Computed values

rhombohedral Bi1 C2 Li1 O6 in R-3, gap: HSE06, wavelength: 589, thickness: 500
functional: r2SCAN with spin-orbit coupling, by independent particles and with the shift to HSE06's gap, where absorption reaches 1 per μm
remark: by direct transitions alone, 0.09 eV above the indirect gap
photon energy at which absorption reaches 1 per μm with spin-orbit coupling: 4.43 eV